Computed values

r²SCAN predicts that RhPd (P-3m1) has a formation energy of 0.1 eV per atom.

r²SCAN gives Ir₆SnGe₂B₆ (Fmmm) a formation energy of -0.1 eV per atom.

MACE-MPA-0 (machine-learned potential) predicts that In₄S₂SeTe₃ (Imm2) has a formation energy of -0.2 eV per atom.

SCAN+rVV10 predicts that LiAg3Lu4Te8 (P-3m1) has a formation energy of -1.0 eV per atom.

r²SCAN predicts that Ba2CdAs2 (Ibam) has a formation energy of -1.1 eV per atom.

vdW-DF-cx predicts that SnGe5 (P21/m) (remark: doubtful: it includes the strain energy of another functional's geometry) has a formation energy of 0.0 eV per atom.

r²SCAN gives Na₂AgPO₄ (I4̄2m) a formation energy of -2.0 eV per atom.

r²SCAN gives Ga5Al2N5P2 (Cm) a formation energy of -0.7 eV per atom.

rMS-RPBEl predicts that Ti₄MnBi₂ (I4/mcm) (remark: doubtful: it includes the strain energy of another functional's geometry) has a formation energy of -0.3 eV per atom.

PET-OMat-S (machine-learned potential) predicts that HfSiSe₄ (I4₁/a) has a formation energy of -0.6 eV per atom.

SG4 predicts that Ru₃Pd₃Al₄Ga₂ (C2/m) (remark: doubtful: it includes the strain energy of another functional's geometry) has a formation energy of -0.7 eV per atom.

GGA-PBEsol gives V₂MoAu (P4/nmm) a formation energy of -0.1 eV per atom.

GGA-PBEsol gives magnesium orthogermanate (R3̄) a formation energy of -2.3 eV per atom.

r²SCAN predicts that Mg3La4Co2 (P2/m) has a formation energy of -0.1 eV per atom.

r²SCAN gives Ta₂MoZnGa (Pmc2₁) a formation energy of -0.1 eV per atom.

r²SCAN predicts that Ti3Ni2Si4 (C2/m) has a formation energy of -0.7 eV per atom.

optB86b-vdW predicts that TaSnPtS6 (Cm) (remark: doubtful: it includes the strain energy of another functional's geometry) has a formation energy of -0.7 eV per atom.

PET-OMAD-S (machine-learned potential) predicts that Pt₂Cu₃ (P4₂/m) has a formation energy of -0.1 eV per atom.

PET-OMat-S (machine-learned potential) predicts that Si₈Ge₃C₃Sn₂ (Pm) has a formation energy of 0.4 eV per atom.

BEEF-vdW predicts that LaPtSiGe (Amm2) (remark: doubtful: it includes the strain energy of another functional's geometry) has a formation energy of -0.9 eV per atom.

rVV10 gives an atomically thin sheet of Pb₂CdO₂I₂ (C2/m) (1 ML) a formation energy of -1.1 eV per atom.

r²SCAN gives AcTlSe₂ (R3̄m) a formation energy of -1.7 eV per atom.

TM gives Fe₅Rh₃ (Im3̄m) (remark: doubtful: it includes the strain energy of another functional's geometry) a formation energy of 0.0 eV per atom.

r2SCAN+SOC predicts that BeCdSe₂ (Pmn2₁) (remark: doubtful: it includes the strain energy of another functional's geometry) has a formation energy of -0.8 eV per atom.

r2SCAN+SOC gives YCu4Al2 (I4/mmm) (remark: doubtful: it includes the strain energy of another functional's geometry) a formation energy of -0.4 eV per atom.

optB88-vdW predicts that a sheet of NbWS2Se2 (C2/m) (1 layer) (remark: doubtful: it includes the strain energy of another functional's geometry) has a formation energy of -0.8 eV per atom.

vdW-DF3-opt1 predicts that Cs₄AsP₅ (Cm) has a formation energy of -0.5 eV per atom.

HSE predicts that IrPTe (Pbca) (remark: doubtful: it includes the strain energy of another functional's geometry) has a formation energy of -0.7 eV per atom.

r²SCAN gives Lu8O8H3F5 (R3m) a formation energy of -3.5 eV per atom.

PBEsol+D3(BJ) gives andalusite-type Al₂GeO₅ (remark: doubtful: it includes the strain energy of another functional's geometry) a formation energy of -2.6 eV per atom.

DFT-LDA gives half-Heusler HfRhAs (F-43m) (remark: doubtful: it includes the strain energy of another functional's geometry) a formation energy of -1.0 eV per atom.

rev-vdW-DF2 predicts that TaMoSi (P6̄2m) (remark: doubtful: it includes the strain energy of another functional's geometry) has a formation energy of -0.5 eV per atom.